When rh-indium oxide is calculated with r2SCANh, the electronic permittivity is 4.18, the lowest optical vibration at Γ is 131 cm⁻¹ and the highest vibration at Γ, with the longitudinal shift is 626 cm⁻¹. When In2O3 (Ia-3) is measured, the electronic permittivity is 4.5.

When rutile-type zirconia (P42/mnm) is calculated with HSE, the electronic permittivity is 4.33, the lowest optical vibration at Γ is 129 cm⁻¹ and the highest vibration at Γ, with the longitudinal shift is 786 cm⁻¹. Measurements on ZrO2 (phase not stated) find an electronic permittivity of 4.8 (refractive index squared).

When orthorhombic ZnGeN2 (Pna21) is calculated with r²SCAN, the electronic permittivity is 5.52, the lowest optical vibration at Γ is 131 cm⁻¹, the highest vibration at Γ, with the longitudinal shift is 822 cm⁻¹ and the mean frequency of the polar vibrations is 450 cm⁻¹.

We ran HSE06, on the structure from r2SCAN+U on GeV3O9 (P4/ncc) and found that its electronic permittivity is 3.59.

We ran HSE on Al2Si2O7 (C2/m) and found that its electronic permittivity is 2.85, its lowest optical vibration at Γ is 41 cm⁻¹ and its highest vibration at Γ, with the longitudinal shift is 1352 cm⁻¹.

We ran HSE06+D3 on Tm3Al5O12 garnet and found that its electronic permittivity is 3.28, its lowest optical vibration at Γ is 94 cm⁻¹ and its highest vibration at Γ, with the longitudinal shift is 909 cm⁻¹.

We ran HSEsol on BaYAgSe3 (Cmcm) and found that its electronic permittivity is 6.47, its lowest optical vibration at Γ is 47 cm⁻¹ and its highest vibration at Γ, with the longitudinal shift is 218 cm⁻¹.

We ran HSE on ZrSi2O6 (C2/c) and found that its electronic permittivity is 2.87, its lowest optical vibration at Γ is 100 cm⁻¹ and its highest vibration at Γ, with the longitudinal shift is 1193 cm⁻¹.

We ran r2SCANh on Ba4Nb2O9 (P63/m) and found that its electronic permittivity is 3.61, its lowest optical vibration at Γ is 41 cm⁻¹ and its highest vibration at Γ, with the longitudinal shift is 808 cm⁻¹.

We ran HSE06, on the structure from r2SCAN+U on Al2VO5 (Cmcm) and found that its electronic permittivity is 3.92.

We ran r2SCAN0 on barium yttrium tantalate (I4/m) and found that its electronic permittivity is 3.88, its lowest optical vibration at Γ is 27 cm⁻¹ and its highest vibration at Γ, with the longitudinal shift is 846 cm⁻¹.

We ran r2SCANh on CaGeO3 (I41/a) and found that its electronic permittivity is 3.29, its lowest optical vibration at Γ is 96 cm⁻¹ and its highest vibration at Γ, with the longitudinal shift is 838 cm⁻¹.